DFT results

Sc2Ti2O7 [Fd-3m] | HSE06 | average volume per atom 10.7 Å³ per atom
ZrPt6Cu [P4/mmm], pressure: 16 GPa | EAM (force field) | average volume per atom 14.5 Å³ per atom